DFT results

Q: What does MACE-MPA-0 (machine-learned potential) give for half-Heusler DyNiSb?
A: The formation energy per atom is -0.9 eV/atom.